crystal; symmetry; case; theory; remark; result
Sn₂PN₃; P2₁; -; r2SCAN; doubtful: the cell and its end members may not have kept one structure; enthalpy of mixing ΔH_mix from the Pa3̄ end members SnN₂ and SnP₂ 147.9 meV/atom
Fe₂Cs₆O₅; Cm; barium atom occupying a cesium lattice site (18-fold site), site fraction 1/12; r²SCAN+rVV10; doubtful: the moment doesn't fit the electron count, so bands are partly filled on this k-mesh; "total spin moment per cell 0.555 μB; maximum atom-resolved spin moment 3.445 μB"
PuOsB4; Cmmm; (010) surface, 14.1 Å film; PBEsol; not the ground state; calculated electronic band gap 0.00 eV
Ba4SrAu5; P4/mmm; -; HSE06; doubtful: it includes the strain energy of another functional's geometry; E_form -0.66 eV per atom